DFT results

With r2SCAN+SOC, we obtain for the (100) In₂PAs surface [Pca2₁] (7.3-Å-thick slab) an electron affinity of 3.9 eV.
With r2SCAN, we obtain for the (010) alpha-HGaO₂ surface [Pnma] (4.5-Å-thick slab) an electron affinity of 5.3 eV.
With LDA, we obtain for the (010) In₃AlN₃P surface [Cm] (10.7-Å-thick slab) an electron affinity of 4.4 eV.
With GAM, we obtain for the (112̄0) surface of rubidium scandium telluride (RbScTe₂) [P6₃/mmc] (8.5-Å-thick slab) an electron affinity of 2.9 eV.
Calculations on the (100) In₅PAs₂Sb₂ surface [Imm2] (6.6-Å-thick slab) with LDA yield an electron affinity of 4.6 eV.
With LDA, we obtain for an ultrathin sheet of SiP₂ an electron affinity of 4.3 eV.
Calculations on the (112̄0) Pb₂CdSTe₂ surface [P3̄m1] (8.7-Å-thick slab) with HSEsol yield an electron affinity of 3.7 eV.
With LDA, we obtain for the (100) surface of cobalt vanadium oxide (CoVO₄) [C2/m] (11.0-Å-thick slab) an electron affinity of 7.6 eV.
Calculations on the (110) surface of K2NiF6 [Fm-3m] (5.7 Å film) with HSE06 yield an electron affinity of 5.3 eV.
With HISS+SOC, we obtain for the (010) surface of cesium tin fluoride (CsSnF₃) [Pnma] (4.5-Å-thick slab) an electron affinity of 0.8 eV.
Calculations on the (110) surface of yttrium scandium indium nitride (YScIn₂N₄) [P4mm] (9.4-Å-thick slab) with HSE12s yield an electron affinity of 2.6 eV.
Calculations on the (010) surface of Cd4SSe3 [C2/m] (3.9 Å film) with HSE06 yield an electron affinity of 4.0 eV.
With LDA, we obtain for the (112̄0) surface of lithium sulfide (Li₂S) [P6₃/mmc] (5.8-Å-thick slab) an electron affinity of 2.3 eV.
Calculations on the (11-20) surface of BaOsF6 [R-3m] (11.3 Å film) with HISS yield an electron affinity of 4.6 eV.
With HSE06, we obtain for the (001) surface of yttrium molybdenum nitride (YMoN₃) [C2/c] (5.8-Å-thick slab) an electron affinity of 3.4 eV.
Calculations on the (001) surface of potassium sodium zinc selenide (KNaZnSe₂) [C2/c] (10.8-Å-thick slab) with LDA yield an electron affinity of 2.7 eV.
Calculations on Zn-site In (InZn) in a sheet of tin zinc sulfide (SnZnS₂) (1/8 substitution) with AM05 (remark: doubtful) yield an electron affinity of 4.6 eV.
Calculations on the neutral Te vacancy (VTe) (site 2 of 4) in a sheet of Sb₆SeTe₈ (30 atoms/cell) with PBEsol (remark: doubtful) yield an electron affinity of 4.3 eV.
Calculations on the (112̄0) surface of lithium lead fluoride (Li₂PbF₆) [P3̄1m] (10.1-Å-thick slab) with PBEsol yield an electron affinity of 7.2 eV.
With r2SCAN+D3(BJ), we obtain for an ultrathin sheet of HfZrS₂Se₂ [P2₁/m] (1 monolayer) an electron affinity of 5.1 eV.
With HSE06, we obtain for the (112̄0) Ga₂AlBAs₄ surface [R3m] (9.6-Å-thick slab) an electron affinity of 4.2 eV.
With r2SCAN+D3(BJ), we obtain for the (100) surface of rubidium lithium bromide (RbLiBr₂) [Immm] (10.7-Å-thick slab) an electron affinity of 1.4 eV.
Calculations on the (112̄0) surface of mercury zinc sulfide (HgZn₂S₃) [P3m1] (9.7-Å-thick slab) with LDA yield an electron affinity of 4.1 eV.
Calculations on the (110) surface of SrPbSe2 [P4/mmm] (18.4 Å film) with r2SCAN+SOC yield an electron affinity of 3.6 eV.